First-principles data

| Formula | Symmetry | Theory | Electronic density of states near the Fermi level (within about 0.4 eV) [states/eV per atom] |
|---|---|---|---|
| Zn2CuAg | Imma | optPBE-vdW | 0.274 |